Simulation summary

| compound | symmetry | method | result |
|---|---|---|---|
| Cs2Rb5O2Cl3 | I4/mmm | r²SCAN+rVV10 shifted to the HSE06 gap | zero-frequency electronic refractive index 1.62; high-frequency dielectric constant 2.64; RI at 589 nm 1.68; birefringence Δn at long wavelengths 0.073; birefringence Δn at 589 nm 0.111; photon energy at which the direct absorption coefficient reaches 1 μm⁻¹ 2.27 eV |
| N₂OZr₂ | C2 | r²SCAN shifted to the HSE06 gap | zero-frequency electronic refractive index 2.62; high-frequency dielectric constant 6.87; RI at 589 nm 2.78; birefringence Δn at long wavelengths 0.141; birefringence Δn at 589 nm 0.168; Abbe number Vd 13 |
| titanium dibromide | P3̄m1 | r²SCAN+U+rVV10 shifted to the HSE06 gap | zero-frequency electronic refractive index 1.98; high-frequency dielectric constant 3.93; RI at 589 nm 2.06; birefringence Δn at long wavelengths 0.114; birefringence Δn at 589 nm 0.180; Abbe number Vd 11 |
| Ca2PF | Pmmn | r²SCAN shifted to the HSE06 gap | zero-frequency electronic refractive index 2.37; high-frequency dielectric constant 5.63; RI at 589 nm 2.66; birefringence Δn at long wavelengths 0.140; birefringence Δn at 589 nm 0.306; photon energy at which the direct absorption coefficient reaches 1 μm⁻¹ 1.91 eV |
| C₁₁H₁₀N₂O₅S | P1̄ | r²SCAN+rVV10 shifted to the HSE06 gap | zero-frequency electronic refractive index 1.69; high-frequency dielectric constant 2.87; RI at 589 nm 1.72; birefringence Δn at long wavelengths 0.201; birefringence Δn at 589 nm 0.219; Abbe number Vd 34 |
| Cl₆Cs₂FeRb | Fm3̄m | r²SCAN+U+rVV10 shifted to the HSE06 gap | zero-frequency electronic refractive index 1.72; high-frequency dielectric constant 2.97; RI at 589 nm 1.77; Abbe number Vd 17; photon energy at which the direct absorption coefficient reaches 1 μm⁻¹ 3.57 eV; theoretical absorption onset relative to the band gap 0.16 eV |
| Cs2LiCl3 | C2/c | r²SCAN+rVV10 shifted to the HSE06 gap | zero-frequency electronic refractive index 1.61; high-frequency dielectric constant 2.58; RI at 589 nm 1.62; birefringence Δn at long wavelengths 0.009; birefringence Δn at 589 nm 0.009; Abbe number Vd 50 |
| Ba₂F₆Zn | Cmce | r²SCAN shifted to the HSE06 gap | zero-frequency electronic refractive index 1.56; high-frequency dielectric constant 2.42; RI at 589 nm 1.57; birefringence Δn at long wavelengths 0.001; birefringence Δn at 589 nm 0.001; Abbe number Vd 93 |
| Nb₆O₂₉Sr₁₄ | P1 | r²SCAN shifted to the HSE06 gap | zero-frequency electronic refractive index 1.92; high-frequency dielectric constant 3.69; RI at 589 nm 1.96; birefringence Δn at long wavelengths 0.017; birefringence Δn at 589 nm 0.019; Abbe number Vd 34 |
| Ag₂BeGeSe₄ | I4̄ | r²SCAN shifted to the HSE06 gap | zero-frequency electronic refractive index 2.74; high-frequency dielectric constant 7.52; RI at 589 nm 3.21; birefringence Δn at long wavelengths 0.042; birefringence Δn at 589 nm 0.100; photon energy at which the direct absorption coefficient reaches 1 μm⁻¹ 1.83 eV |
| Ag₃O₁₄P₂Sb₃ | P2₁/c | r²SCAN shifted to the HSE06 gap | zero-frequency electronic refractive index 1.87; high-frequency dielectric constant 3.48; RI at 589 nm 1.90; birefringence Δn at long wavelengths 0.032; birefringence Δn at 589 nm 0.038; photon energy at which the direct absorption coefficient reaches 1 μm⁻¹ 3.12 eV |
| H₈K₃LiZn₂ | P3̄m1 | r²SCAN shifted to the HSE06 gap | zero-frequency electronic refractive index 1.74; high-frequency dielectric constant 3.02; RI at 589 nm 1.78; birefringence Δn at long wavelengths 0.009; birefringence Δn at 589 nm 0.012; Abbe number Vd 25 |
| Rb₃Se₄V | I4̄3m | r²SCAN+rVV10 shifted to the HSE06 gap | zero-frequency electronic refractive index 2.23; high-frequency dielectric constant 4.96; RI at 589 nm 2.74; photon energy at which the direct absorption coefficient reaches 1 μm⁻¹ 2.11 eV; theoretical absorption onset relative to the band gap 0.00 eV; photon energy at which the direct absorption coefficient reaches 10 μm⁻¹ 2.44 eV |
| Ge₂NiO₈Sr₃ | P3̄m1 | r²SCAN+U shifted to the HSE06 gap | zero-frequency electronic refractive index 1.82; high-frequency dielectric constant 3.33; RI at 589 nm 1.85; birefringence Δn at long wavelengths 0.057; birefringence Δn at 589 nm 0.058; Abbe number Vd 45 |
| Ca₇FNbO₁₇Si₄ | Pc | r²SCAN shifted to the HSE06 gap | zero-frequency electronic refractive index 1.71; high-frequency dielectric constant 2.92; RI at 589 nm 1.73; birefringence Δn at long wavelengths 0.020; birefringence Δn at 589 nm 0.023; Abbe number Vd 53 |
| Br₆CsKMo | P312 | r²SCAN+U+rVV10 shifted to the HSE06 gap | zero-frequency electronic refractive index 1.88; high-frequency dielectric constant 3.54; RI at 589 nm 2.05; birefringence Δn at long wavelengths 0.016; birefringence Δn at 589 nm 0.900; photon energy at which the direct absorption coefficient reaches 1 μm⁻¹ 1.58 eV |
| K₂PbS₄Zn₂ | C2/m | r²SCAN+rVV10 shifted to the HSE06 gap | zero-frequency electronic refractive index 2.33; high-frequency dielectric constant 5.41; RI at 589 nm 2.47; birefringence Δn at long wavelengths 0.091; birefringence Δn at 589 nm 0.108; photon energy at which the direct absorption coefficient reaches 1 μm⁻¹ 3.12 eV |
| Fr₄NpO₅ | I4 | r²SCAN+rVV10 shifted to the HSE06 gap | zero-frequency electronic refractive index 1.86; high-frequency dielectric constant 3.48; RI at 589 nm 1.90; birefringence Δn at long wavelengths 0.082; birefringence Δn at 589 nm 0.086; Abbe number Vd 37 |
| Bi₂Ca₅Ge | Pnma | r²SCAN+rVV10 shifted to the HSE06 gap | zero-frequency electronic refractive index 3.48; high-frequency dielectric constant 12.1; RI at 589 nm 4.18; birefringence Δn at long wavelengths 0.141; birefringence Δn at 589 nm 0.223; photon energy at which the direct absorption coefficient reaches 1 μm⁻¹ 0.95 eV |
| GeSeTe₃Zr | Cmc2₁ | r²SCAN+rVV10 shifted to the HSE06 gap | zero-frequency electronic refractive index 3.41; high-frequency dielectric constant 11.6; RI at 589 nm 3.99; birefringence Δn at long wavelengths 0.297; birefringence Δn at 589 nm 0.369; photon energy at which the direct absorption coefficient reaches 1 μm⁻¹ 1.34 eV |
| Cd4SiS6 | Cc | r²SCAN shifted to the HSE06 gap | zero-frequency electronic refractive index 2.31; high-frequency dielectric constant 5.32; RI at 589 nm 2.43; birefringence Δn at long wavelengths 0.019; birefringence Δn at 589 nm 0.021; photon energy at which the direct absorption coefficient reaches 1 μm⁻¹ 2.79 eV |
| CeSTeTl | R3m | r²SCAN+rVV10 shifted to the HSE06 gap | zero-frequency electronic refractive index 2.50; high-frequency dielectric constant 6.26; RI at 589 nm 2.63; birefringence Δn at long wavelengths 0.017; birefringence Δn at 589 nm 0.013; photon energy at which the direct absorption coefficient reaches 1 μm⁻¹ 2.74 eV |
| BiInS₂Se | P2₁/m | r²SCAN shifted to the HSE06 gap + SOC | zero-frequency electronic refractive index 3.27; high-frequency dielectric constant 10.7; RI at 589 nm 3.88; birefringence Δn at long wavelengths 0.380; birefringence Δn at 589 nm 0.642; photon energy at which the direct absorption coefficient reaches 1 μm⁻¹ 1.50 eV |
| Rb2NbSBr5 | I4mm | r²SCAN+rVV10 shifted to the HSE06 gap | zero-frequency electronic refractive index 2.09; high-frequency dielectric constant 4.39; RI at 589 nm 2.26; birefringence Δn at long wavelengths 0.086; birefringence Δn at 589 nm 0.075; photon energy at which the direct absorption coefficient reaches 1 μm⁻¹ 2.68 eV |
| KS₆Tl₃U₂ | C2/m | r²SCAN+rVV10 shifted to the HSE06 gap | zero-frequency electronic refractive index 2.46; high-frequency dielectric constant 6.05; RI at 589 nm 2.66; birefringence Δn at long wavelengths 0.117; birefringence Δn at 589 nm 0.137; photon energy at which the direct absorption coefficient reaches 1 μm⁻¹ 1.97 eV |
| Co₄MgO₂₈P₈ | P1 | r²SCAN+U shifted to the HSE06 gap | zero-frequency electronic refractive index 2.30; high-frequency dielectric constant 5.28; RI at 589 nm 1.76; birefringence Δn at long wavelengths 0.755; birefringence Δn at 589 nm 0.578; photon energy at which the direct absorption coefficient reaches 1 μm⁻¹ 0.97 eV |
| O₄VZr | Cmmm | r²SCAN+U shifted to the HSE06 gap | zero-frequency electronic refractive index 2.31; high-frequency dielectric constant 5.31; RI at 589 nm 2.40; birefringence Δn at long wavelengths 0.165; birefringence Δn at 589 nm 0.193; Abbe number Vd 17 |
| AgKS₂Zn | Cmme | r²SCAN+rVV10 shifted to the HSE06 gap | zero-frequency electronic refractive index 2.21; high-frequency dielectric constant 4.87; RI at 589 nm 2.32; birefringence Δn at long wavelengths 0.107; birefringence Δn at 589 nm 0.147; photon energy at which the direct absorption coefficient reaches 1 μm⁻¹ 3.22 eV |
| SrCaAsI | R3m | r²SCAN+rVV10 shifted to the HSE06 gap | zero-frequency electronic refractive index 2.37; high-frequency dielectric constant 5.60; RI at 589 nm 2.62; birefringence Δn at long wavelengths 0.009; birefringence Δn at 589 nm 0.064; photon energy at which the direct absorption coefficient reaches 1 μm⁻¹ 2.43 eV |
| Br₃KYb | Cm | r²SCAN+rVV10 shifted to the HSE06 gap | zero-frequency electronic refractive index 1.70; high-frequency dielectric constant 2.90; RI at 589 nm 1.75; birefringence Δn at long wavelengths 0.007; birefringence Δn at 589 nm 0.009; photon energy at which the direct absorption coefficient reaches 1 μm⁻¹ 3.46 eV |
| Se₈Sn₂Zr₃ | C2/m | r²SCAN+rVV10 shifted to the HSE06 gap | zero-frequency electronic refractive index 3.52; high-frequency dielectric constant 12.4; RI at 589 nm 3.95; birefringence Δn at long wavelengths 0.435; birefringence Δn at 589 nm 0.255; photon energy at which the direct absorption coefficient reaches 1 μm⁻¹ 1.25 eV |
| Bi₂Li₂NaY | P3̄m1 | r²SCAN shifted to the HSE06 gap | zero-frequency electronic refractive index 3.64; high-frequency dielectric constant 13.3; RI at 589 nm 4.32; birefringence Δn at long wavelengths 0.005; birefringence Δn at 589 nm 0.707; photon energy at which the direct absorption coefficient reaches 1 μm⁻¹ 1.19 eV |